We ran DFT (r2SCAN) on calcium niobium oxide (Ca4Nb2O9) (P2_1/c) and found that its mean Bader charge (Ca) is 1.60 e, its mean Bader charge (Nb) is 2.83 e and its mean Bader charge (O) is -1.34 e.
We ran r2SCAN+rVV10 on AcHAt2 (R3m) and found that its mean Bader charge (Ac) is 1.93 e, its mean Bader charge (H) is -0.68 e and its mean Bader charge (At) is -0.63 e.
We ran DFT (r2SCAN) on ytterbium rhodium iridium oxide (Yb2RhIrO6) (C2/m) and found that its mean Bader charge (Yb) is 2.03 e, its mean Bader charge (Rh) is 1.30 e, its mean Bader charge (Ir) is 1.50 e and its mean Bader charge (O) is -1.14 e.
When Sn6SiO8 (F-43m) is calculated with DFT (r2SCAN), the mean Bader charge (Sn) is 1.37 e, the mean Bader charge (Si) is 3.29 e and the mean Bader charge (O) is -1.44 e.
When C6H14O6 (P21) is calculated with r2SCAN+rVV10, the mean Bader charge (C) is 0.52 e, the mean Bader charge (H) is 0.30 e and the mean Bader charge (O) is -1.21 e.
When intermetallic Mg2MoPd9 (P4/mmm) is calculated with DFT (r2SCAN), the mean Bader charge (Mg) is 1.61 e, the mean Bader charge (Mo) is 1.09 e and the mean Bader charge (Pd) is -0.48 e.
We ran DFT (r2SCAN) on intermetallic Sc3Ru2Zn (P4/mmm) and found that its mean Bader charge (Sc) is 1.48 e, its mean Bader charge (Ru) is -1.69 e and its mean Bader charge (Zn) is -1.07 e.
When ruthenium tin germanide (Ru2SnGe) (P4/mmm) is calculated with DFT (r2SCAN), the mean Bader charge (Ru) is -0.49 e, the mean Bader charge (Sn) is 0.64 e and the mean Bader charge (Ge) is 0.34 e.